At the DFT-r2SCAN level, CaZn3Al2 (space group Cmcm) shows a states at the Fermi level per eV per atom of its element (Ca 3d) of 0.26, a states at the Fermi level per eV per atom of its element (Zn 3d) of 0.007 and a states at the Fermi level per eV per atom of its element (Al 3p) of 0.19.
According to DFT-r2SCAN, Ni2La2SbP (space group P-6m2, No. 187) has a states at the Fermi level per eV per atom of its element (La 5d) of 0.76, a states at the Fermi level per eV per atom of its element (La 4f) of 0.048, a states at the Fermi level per eV per atom of its element (Ni 3d) of 0.25, a states at the Fermi level per eV per atom of its element (Sb 5s) of 0.005, a states at the Fermi level per eV per atom of its element (Sb 5p) of 0.20 and a states at the Fermi level per eV per atom of its element (P 3p) of 0.096.